Calculated properties

GeSiN2O [Cm], uniaxial strain ∥ [100]: -3%, transverse dimensions constant | DFT-PBE | effective mass of electrons 0.45 mₑ
SrCaAsI [Pmm2], (001) plane strained biaxially by -0.5% | optB88-vdW | effective mass of electrons 0.27 mₑ
M'-lutetium orthotantalate | AM05 | effective mass of electrons 1.92 mₑ
YGa4BN6 [P3m1] | DFT-PBEsol | effective mass of electrons 0.22 mₑ
barium aluminum tantalate (Ba2AlTaO6) [P4/mmm], +5.4% [100]/[001] shear strain | DFT-PBE (remark: doubtful) | effective mass of electrons 0.43 mₑ
LuScSi2O7 [C2] | DFT-PBE | effective mass of electrons 2.34 mₑ
GaAlP2 [Pmn2_1] | DFT-r2SCAN (remark: doubtful) | effective mass of electrons 0.35 mₑ
In3GaSe3S, sheet, -1.2% biaxial strain in its plane | DFT-r2SCAN | effective mass of electrons 0.25 mₑ
zinc-blende carborundum, uniaxial strain ∥ [110]: +2% | vdW-DF-cx | effective mass of electrons 0.30 mₑ; vs experiment: unstrained SiC (zincblende, F-43m): electron mass = 0.31 m_e
gallium(II) selenide (GaSe), sheet, uniaxially strained by +1.5% along a shortest lattice vector | DFT-r2SCAN | effective mass of electrons 0.16 mₑ
Ca3SnI8 [P3m1], (0001) plane strained biaxially by +0.5% | DFT (LDA) | effective mass of electrons 0.37 mₑ
tin(IV) sulfide (SnS2), sheet | PBE+D3 | effective mass of electrons 0.36 mₑ
TiWO5 [I4mm] | DFT (LDA) (remark: doubtful) | effective mass of electrons 0.34 mₑ
half-Heusler ScNiSb [F-43m] | DFT (LDA) (remark: doubtful: the gap is so narrow that the bands may be inverted) | effective mass of electrons 0.82 mₑ
GeTeO4 [Cmmm], at 20 GPa | PBE+SOC (remark: doubtful: the gap is so narrow that the bands may be inverted) | effective mass of electrons 0.77 mₑ
Sb2Te2S [R3m] | r²SCAN+rVV10 | effective mass of electrons 0.17 mₑ